According to RPBE on r2SCAN geometries, one impact of a neutral 25 eV Kr atom on silicon (100) (clean p(2×2) buckled-dimer starting surface, added fluorine coverage 13.5 nm⁻²) (normal impact, aimed 0.1 Å from the top Si atom, perpendicular distances of the path 1.30 Å to F 0.8 Å above the top and 1.50 Å to F 0.6 Å above the top, slab temperature 0 K, at the largest force on the projectile) (remark: not checked against measurements; one trajectory, not a mean) has a potential energy with respect to the substrate at rest and the projectile at infinite separation of 10.76 eV.
According to DFT-r2SCAN, one impact of a neutral 75 eV Ar atom on reconstructed β-Si₃N₄(0001) surface, free of adsorbates (incident along the normal, aimed at a point 0.1 Å from the highest Si atom, on a line that passes 0.10 Å from Si 0.6 Å below the top and 1.66 Å from N at the top, slab at 0 K, at the moment of the greatest force on the projectile) (remark: not checked against measurements; one trajectory, not a mean) has a potential energy with respect to the substrate at rest and the projectile at infinite separation of 37.43 eV.
According to DFT-r2SCAN, one impact of a neutral 50 eV Ar atom on SiO₂ α-quartz (0001) with 9.7 geminal Si–OH per nm², following replacement of 6.3 OH per nm² with Cl (incident along the normal, aimed at a point 0.1 Å from the highest Si atom, on a line that passes 1.97 Å from Cl 2.7 Å above the top and 1.32 Å from H 1.7 Å above the top, slab at 0 K, at the moment of the greatest force on the projectile) (remark: not checked against measurements; one trajectory, not a mean) has a potential energy with respect to the substrate at rest and the projectile at infinite separation of 21.50 eV.